Computed values

When an In atom (neighbours O at 2.04, 2.07, 2.08, 2.19 and 2.27 Å; nearest metal Ga at 2.92 Å; 2.31 Å from the defect) at an O vacancy (charge +2; the missing O was bonded to 2 In and 1 Ga; nearest metals In at 2.3 Å, Ga at 2.9 Å, In at 3.0 Å, Ga at 3.7 Å and Ga at 3.8 Å) in amorphous InGaZnO4 is calculated with HSE06 ΔSCF on r2SCAN geometries (remark: not checked against measurements; a learned potential made the glass; without the cell's charged background, about 0.2 eV higher per unit of positive charge), the core-level In 3d binding-energy shift (relative to its element's mean in the defect-free film) is 0.09 eV.
When the gas-phase reaction WHBr4 → WBr3 + HBr is calculated with transition-state theory on ωB97M-V//PBE0-D3(BJ) (remark: not checked against measurements; unsure, as CCSD(T) disagrees; spin-contaminated; the products need a change of spin), the log10 of the high-pressure rate constant in s⁻¹ (200 °C) is -4.3, the log10 of the high-pressure rate constant in s⁻¹ (300 °C) is -1.1 and the log10 of the high-pressure rate constant in s⁻¹ (400 °C) is 1.2.
When the electron-attachment-induced fragmentation of vapor-phase PHCl into PCl⁻ and neutral H is calculated with r2SCAN-D4//ωB97X-D3(BJ) (remark: not checked against measurements), the thermochemical threshold energy at 0 K is 1.93 eV.
When gaseous SO2H2 (name: dihydridodioxosulfur) is calculated with binary-encounter-Bethe (BEB) theory on Hartree-Fock orbitals with an ωB97M-V threshold (remark: not checked against measurements), the peak total electron-impact ionization cross section is 5.83 Å² and the electron energy at the peak of the ionization cross section is 94 eV.
We ran r2SCAN ΔSCF on r2SCAN+rVV10 geometries on a surface Co atom (bonded to 7 Si, and to C of the adsorbate; 0.5 Å below the adsorbate-free surface's top heavy atom) beside reacted HCOOH (split into OH (on Si) and CHO (on Co and Si)) on bare CoSi2(111), ending in a Si-Co-Si trilayer (coverage 0.91 per nm²) (remark: its lab check passed, but had no case like this; its calibration, in a metal, may not carry over; other products may be lower) and found that its core-level Co 2p3/2 binding energy (from the Fermi level, calibrated to one measured line) is 778.97 eV.
When substitutional Li on the Hf site in monoclinic HfO2 in P21/c, monoclinic (charge -2, spin 1/2, about C1 symmetry, nucleus: Hf with 7 O at 2.04 to 2.26 Å, 4.76 Å from the atom with the most spin) is calculated with DD-PBE0 on HSE06 geometries (remark: this charge is never the stable one; the isotropic part lacks core polarization), the isotropic ¹⁷⁷Hf hyperfine coupling a is 0.89 MHz and the axial ¹⁷⁷Hf hyperfine coupling b (A∥ = a + 2b) is 0.55 MHz.
We ran HSE06 on a Mo interstitial defect in ordered Ge0.25Si0.75 in P-4m2, tetragonal (an ordered alloy, with the pure elements as reservoirs) (remark: a lower state may be missing; a hybrid suits this metal reservoir poorly; not checked against measurements) and found that its formation energy with Fermi level in mid gap is 2.50 eV, its most stable charge with Fermi level in mid gap is 0.00 e, its formation energy with Fermi level at valence band top (charge +1) is 2.19 eV and its formation energy with Fermi level at valence band top (charge 0) is 2.50 eV.
We ran ωB97X-D3(BJ) on gaseous MoO(OEt) (name: ethoxooxomolybdenum) and found that its zero-point energy is 1.999 eV.
When the gas-phase dissociative electron attachment e⁻ + SnCl3(OiPr) → SnCl3 + OiPr⁻ is calculated with B2GP-PLYP-D3(BJ)//ωB97X-D3(BJ) (remark: not checked against measurements), the thermochemical threshold energy at 0 K is 1.45 eV.
We ran transition-state theory on rev-vdW-DF2 on r2SCAN+rVV10 geometries on one He atom in amorphous SiOCN with 11 at.% H (Si40O40N18C10H14 model) (remark: not checked against measurements; the glass is a bond-switching model; uncertain by an order of magnitude or more; a real film may be far more permeable) and found that its log10 of the permeability in mol/(m s Pa) (dilute gas, 25 °C, median over 5 cells) is -17.8, its log10 of the permeability in mol/(m s Pa) (dilute gas, 200 °C, median over 5 cells) is -16.1 and its log10 of the permeability in mol/(m s Pa) (dilute gas, 400 °C, median over 5 cells) is -15.2.
When wz-Al0.67Sc0.33N with a cation-site B concentration of 8.33% ((0001) film at +1% biaxial strain, one quasi-random Al28Sc16B4N48 cell, single domain) is calculated with PBEsol (remark: not checked against measurements), the elastic constant C11 is 280 GPa, the elastic constant C12 is 143 GPa, the elastic constant C13 is 122 GPa, the elastic constant C33 is 155 GPa and the elastic constant C44 is 101 GPa.
When the cell's unreacted N-H bonds (2, held in place) around the step N-H* + HfCl4 → N-HfCl3* + HCl on (101) surface of α-cristobalite SiO2 with 4.9 NH2 groups per nm² (1.6 nm² cell) is calculated with PBEsol Born charges (remark: not checked against measurements; one of several forms of this termination; the product may have lower forms; rough, from few k-points), the summed infrared intensity of their stretches (after the step, field normal to the surface) is 11 km/mol.
When the gas-phase reaction Mg(mmp)2 → Mg(mmp) + mmp (mmp: 1-methoxy-2-methyl-2-propoxo) is calculated with a collision-limit estimate on ωB97M(2)//PBE0-D3(BJ) (remark: not checked against measurements), the log10 of an upper bound on the high-pressure rate constant in s⁻¹ (200 °C) is -31.9, the log10 of an upper bound on the high-pressure rate constant in s⁻¹ (300 °C) is -22.6 and the log10 of an upper bound on the high-pressure rate constant in s⁻¹ (400 °C) is -16.0.
We ran ωB97M-V//ωB97X-D3(BJ) on the gas-phase electron-impact dissociative ionization ZrOCl + e⁻ → O⁺ + ZrCl + 2e⁻ (remark: not checked against measurements; a ground state's spin is unsure) and found that its thermochemical threshold energy at 0 K is 21.56 eV.
When one H2O molecule in a-Si4O5N2 (at one cell's lowest site, centred 2.36 Å from the nearest atom of the undisturbed glass, closest contact H to O 1.34 Å) is calculated with r2SCAN on r2SCAN+rVV10 geometries (remark: not checked against measurements; a learned potential made the glass; bonds of the glass change; for the intact gas, which may also react with the glass), the solution energy (from the free gas, negative if bound) is -0.93 eV.
We ran rev-vdW-DF2 on the reaction CH3C(CH2)CH2* → tmm* + H* on N-terminated ε-TaN(10-11) (tmm: trimethylenemethane) (remark: not checked against measurements) and found that its reaction energy (each species adsorbed separately) is -0.83 eV.
When an O atom (bonded to 3 In and 1 Zn; to 2 In and 1 Zn without the defect; 3.68 Å from the defect) at interstitial H (charge +1; as a hydroxyl; nearest metals In at 2.6 Å, Zn at 2.6 Å, In at 2.7 Å, In at 2.9 Å and In at 3.0 Å) in amorphous InZnO_x (In/Zn = 1/1) is calculated with r2SCAN (remark: not checked against measurements; a learned potential made the glass; includes a lasting rearrangement of the glass; without the cell's charged background, about 0.2 eV higher per unit of positive charge; with the core hole its sign may differ), the initial-state O 1s binding-energy shift (relative to its element's mean in the defect-free film) is -0.16 eV and the initial-state O 1s binding-energy shift (relative to the same atom without the defect) is 0.32 eV.
We ran r2SCAN-D4//ωB97X-D3(BJ) on the gas-phase dissociation SiCl2(OSiMe3) → SiCl2 + OSiMe3 (remark: not checked against measurements) and found that its bond dissociation energy at 0 K is 3.98 eV.
We ran PBEsol on perovskite SrTiO3 with 4 La for Sr and 4 Sc for Ti in 8 formula units (one quasi-random cell, stress-free) (remark: not checked against measurements) and found that its energy relative to 0.5 perovskite SrTiO3 + 0.5 perovskite LaScO3 is 60.3 meV per formula unit.
When the gas-phase ion-pair formation e⁻ + InMeBr → InBr⁺ + CH3⁻ + e⁻ is calculated with CCSD(T)//ωB97X-D3(BJ) (remark: not checked against measurements), the thermochemical threshold energy at 0 K is 9.76 eV.
When an O atom (neighbours Zn at 1.93 Å (which has 4 O), Zn at 1.97 Å (4 O), Zn at 2.02 Å (4 O), Zn at 2.05 Å (4 O)) in amorphous Ga-Zn oxide (Ga:Zn = 1:5) (defect-free, quenched sample 2) is calculated with HSE06 ΔSCF on r2SCAN geometries (remark: not checked against measurements; a learned potential made the glass), the core-level O 1s binding-energy shift (relative to its element's mean in the defect-free film) is 0.49 eV.
We ran CCSD(T)//ωB97X-D3(BJ) on cleavage of the InCl–H2O bond in gas-phase InCl(OH2) (remark: not checked against measurements) and found that its bond dissociation energy at 0 K is 0.34 eV.
When an isolated neutral Mg–Nb atom pair (lowest electronic state found, relative to the separate atoms) is calculated with scalar-relativistic MP2 (remark: not checked against measurements), the interaction energy (0.9 Å apart) is 141.9 eV, the interaction energy (1 Å apart) is 97.43 eV, the interaction energy (1.1 Å apart) is 66.06 eV, the interaction energy (1.2 Å apart) is 44.36 eV, the interaction energy (1.3 Å apart) is 29.90 eV and the interaction energy (1.4 Å apart) is 20.36 eV.
We ran r2SCAN+rVV10 on a free-standing (100)-oriented anatase TiO2 film (I41/amd, 3 cation layers thick) (bare) (remark: not checked against measurements; it may have no barrier to the lower form; only metastable) and found that its surface energy (mean of both faces) is 1.04 J/m2, its energy above the lowest structure found for this film is 6 meV per cation and its magnitude of the difference between its faces' vacuum levels is 0.00 eV.
When the band of the symmetric Mo-O stretch of O bonded to Mo (one mode per cell) at the reacting site after the step Si-H* + MoO2Cl2 → Si-MoO2Cl* + HCl on H-terminated Si(100)-(2×1) (one H per dimer atom) (1.2 nm² cell) is calculated with rev-vdW-DF2 (remark: the product may have lower forms), the mean length of the stretching bonds is 1.698 Å.
We ran r2SCAN+rVV10 on the reaction Ta(NtBu)(NMe2)3 → C10H26N4Ta* + H* (by C-H scission; Ta(NtBu)(NMe2)3 = (tert-butylimido)tris(dimethylamido)tantalum) at a full inhibitor layer of butanethiol (bound by BuSH → C4H9* + S* + ½ H2; 2.7 per nm²), less one molecule per cell, on bare W(110) surface (1.48 nm² cell) (remark: not checked against measurements; the inhibitors move aside, over an unknown barrier) and found that its reaction energy (from the separated reactants to the adsorbed products) is -1.86 eV.
When Co(CH2CHCH2)(CO)* → Co(CO)* + CH2CHCH2* on Co/Si-terminated CoSi(100) is calculated with rev-vdW-DF2 (remark: the saddle has no imaginary mode on a rigid slab), the Co-C distance in the transition state (breaking bond) is 3.09 Å, the net Bader charge on the adsorbate in the transition state is -0.77 e and the zero-point correction to the forward barrier is 0.01 eV.
We ran r2SCAN+rVV10 on P42/nmc tetragonal HfO2, Gd on 12.5% of cation sites, compensating O vacancies on 3.12% of O sites (clamped to the polar phase's (111) plane at +2% biaxial strain, in its own lowest orientation, one quasi-random Hf28Gd4O62 cell) (remark: the tetragonal cell is distorted, and is tetragonal only on average) and found that its density is 10.011 g/cm³ and its effective polar phonon frequency is 228 cm-1.
When a rutile cell of 8 TiO2 formula units with substitution of 1 Al for Ti and 1 F for O (lowest arrangement found, (110) film clamped to the lattice of IrO2, space group Cm, the ideal rutile cell's axes a ≤ b, single domain at 0 K and fixed strain) is calculated with r2SCAN+rVV10 with PBEsol's Born charges and ε∞ (remark: this method missed its lab check; the cell is polar, so this may be a frozen ferroelectric's response; undoped rutile TiO2 comes out much too soft), the lowest principal static permittivity is 49.4, the middle principal static permittivity is 61.0 and the highest principal static permittivity is 95.2.
We ran RPBE//rev-vdW-DF2 on SiI3CH3 adsorbed on Si-terminated C49-TiSi2(021) (axes a < c < b) (remark: the same calculation in rev-vdW-DF2 missed its lab check) and found that its adsorption energy (negative if bound) is 0.37 eV and its formation energy (against CH4(g), SiH4(g), HI(g) and H2(g)) is -1.21 eV.
When a 4-layer stack of H-MoTe2 in AbA CaC AbA BcB stacking (sites lettered from the bottom, anions in capitals) is calculated with HSE06 on r2SCAN+rVV10 geometries (remark: not checked against measurements), the share of the conduction band minimum on layer 1 from the bottom is 16 %, the share of the conduction band minimum on layer 2 from the bottom is 47 %, the share of the conduction band minimum on layer 3 from the bottom is 30 % and the share of the conduction band minimum on layer 4 from the bottom is 7 %.
When gaseous MoCl2(CO)2⁻ (doublet, anion of: dicarbonyldichloromolybdenum) is calculated with ωB97X-D3(BJ), the Hirshfeld charge on the Mo atom is 0.35 e, the Hirshfeld charge on each Cl atom is -0.39 e, the Hirshfeld charge on each carbonyl ligand is -0.29 e, the Hirshfeld spin population on the Mo atom is 0.73, the Hirshfeld spin population on each Cl atom is 0.06 and the Hirshfeld spin population on each carbonyl ligand is 0.08.